{"compound": "GdTi15C16", "space_group": "Im-3m", "method": "DFT (PBEsol)", "average DOS within approximately ±0.4 eV of the Fermi level [states/eV per atom]": 0.177, "spin polarization P close to the Fermi level [%]": 0.80, "maximum spin magnetic moment on a single atom [μ_B]": 6.712}
{"compound": "CaPtH4", "system": "(001) slab, approximately 10 Å thick, indexed in the ordered unit cell, with Cl on the outermost H sites", "method": "DFT (PBEsol)", "remark": "doubtful", "workfunction [eV]": 4.2}
{"compound": "IrSn2Pb2", "space_group": "Pnc2, no. 30", "method": "PET-MAD-S 1.6 (machine-learned potential)", "volume per atom [Å³ per atom]": 25}
{"compound": "Zr3TiN4", "space_group": "C2/m, no. 12", "system": "O-for-N substitution (next to 2 Ti and 4 Zr), 25% O substitution", "method": "HSE06 hybrid DFT", "average DOS within approximately ±0.4 eV of the Fermi level [states/eV per atom]": 0.310}
{"compound": "Y2C", "space_group": "Fd-3m, no. 227", "system": "(001) face, 7.7 Å thick", "method": "DFT (PBEsol)", "average DOS within approximately ±0.2 eV of the Fermi level [states/eV per atom]": 0.778}
{"compound": "MnPdO4", "space_group": "C2/m, no. 12", "system": "2D slab, number of layers: 2", "method": "HSE06 hybrid DFT", "remark": "not the ground state", "CBM effective mass [m_0]": 0.72}
{"compound": "Cr3Pd", "space_group": "Pm-3n, no. 223", "method": "HSE06 hybrid DFT", "formation enthalpy [eV/atom]": 1.2}
{"compound": "Pb6SnSe2Te5", "space_group": "I4mm, no. 107", "system": "As-for-Te substitution (site 1 of 5), 20% As substitution", "method": "HSE06 hybrid DFT", "calculated largest energy gap near the Fermi level [eV]": 0.544, "calculated E_gap (HOMO-LUMO) [eV]": 0.000}
{"compound": "Ir2Ni", "space_group": "I4/mmm", "system": "(001) surface, 5.4 Å film", "method": "vdW-DF3-opt1", "remark": "doubtful: it includes the strain energy of another functional's geometry", "γ_surf [J/m2]": 3.3}
{"compound": "Ag5Al7", "space_group": "P2/m, no. 10", "system": "Si-for-Al substitution (next to 7 Ag and 5 Al), substitution level 1/14", "method": "DFT-LDA", "remark": "doubtful: it includes the strain energy of another functional's geometry", "substitutional energy [eV]": 0.7}
{"compound": "Ba2PdAg3Sb4", "space_group": "P-4m2, no. 115", "system": "Cu-for-Ag substitution (4-fold site), substitution level 1/12", "method": "rev-vdW-DF2", "remark": "doubtful: it includes the strain energy of another functional's geometry", "substitutional energy [eV]": 0.1}
{"compound": "Mn2AuN", "space_group": "R-3m, no. 166", "system": "(11-20) face, 5.7 Å thick", "method": "PBEsol+DMFT", "maximum long-time d-shell magnetic moment in the paramagnetic phase [μ_B]": 3.608, "largest instantaneous d-shell moment m_inst [μ_B]": 3.780}
{"compound": "YCuW2O8", "space_group": "P-1, no. 2", "method": "BEEF-vdW", "median optical transition energy [eV]": 5.779}
{"compound": "BaIn4Sb2", "space_group": "C2/m, no. 12", "system": "(010) face, 5.1 Å thick", "method": "DFT (PBEsol)", "average nearest-neighbor distance [Å]": 3.044, "slab thickness between the outermost nuclei [Å]": 3.416, "smallest interatomic separation [Å]": 2.941}
{"compound": "Ti4Si2CN", "space_group": "P-3m1", "system": "Al substituting for Si, 1 in 8", "method": "r2SCAN+D3(BJ)", "substitutional energy [eV]": 0.3}
{"compound": "YCuBC", "space_group": "P4/nmm", "system": "(100) surface, 5.3 Å film", "method": "HSE06 hybrid DFT", "calculated band-gap energy [eV]": 0.0}
{"compound": "Zr2MoN3", "space_group": "C2/m, no. 12", "method": "HSE06 hybrid DFT", "average DOS within approximately ±0.4 eV of the Fermi level [states/eV per atom]": 0.235}
{"compound": "Pd5SnSe2", "system": "Ni-for-Pd substitution (10-fold site) in a sheet, substitution level 1/20", "method": "DFT (PBEsol)", "workfunction [eV]": 4.8}
{"compound": "NaLiMnS2", "space_group": "P1", "system": "neutral Li-on-Na antisite, 30-atom cell", "method": "r2SCAN meta-GGA", "mean outward relaxation of the nearest neighbours around the defect [Å]": -0.009, "largest host-atom relaxation distance [Å]": 0.064}
{"compound": "ilmenite MgTiO3", "system": "Lu-for-Ti substitution, substitution level 1/8", "method": "PET-OMat-S (machine-learned potential)", "substitutional energy [eV]": 1.0}
{"compound": "Sr4Ni4Sn2Si5Ge", "space_group": "Cm, no. 8", "method": "SevenNet-0 (machine-learned potential)", "bulk modulus B0 [GPa]": 70}
{"compound": "Na2TiTeO6", "space_group": "R-3, no. 148", "system": "(11-20) face, 8.1 Å thick", "method": "HSE06 hybrid DFT", "calculated band-gap energy [eV]": 3.6}
{"compound": "BaCaO2", "space_group": "Pnma, no. 62", "system": "(010) face, 7.3 Å thick", "method": "r2SCAN meta-GGA", "calculated Eg (direct) [eV]": 1.955}
{"compound": "TlFeBr3", "space_group": "Pnma", "system": "(010) surface, 7.6 Å film", "method": "HSE06 hybrid DFT", "net spin moment [μB per atom]": 0.8}